Computed values

## orthorhombic perovskite NaTaO3 (Pnma, #62), (001) surface, film thickness 8.3 Å
GGA-PBE results
ionization energy: 6.1 eV

## ordered Cd0.75Zn0.25Te0.5Se0.5 (Cmm2, #35), neutral Zn-site vacancy (VZn), simulation box of 32 atoms
GGA-PBE results
remark: doubtful: the moment doesn't fit the electron count, so bands are partly filled on this k-mesh
net spin magnetisation per cell: 0.738 Bohr magnetons
highest spin moment of any atom: 0.106 Bohr magnetons

## Nb (Im-3m), (110) surface, 7.0 Å film
GGA-PBEsol results
density of states within about 0.2 eV of the Fermi energy: 1.381 states/eV per atom

## bcc In, (111) surface, film thickness 10.7 Å
SCAN results
density of states within about 0.2 eV of the Fermi energy: 0.464 states/eV per atom